Simulation summary

According to r²SCAN, ordered AlAs0.2Sb0.8 (space group R3m, rhombohedral) (ε_biax = -0.8% in the (0001) plane) has an εzz (z normal to the (0001) plane) of 0.412 %.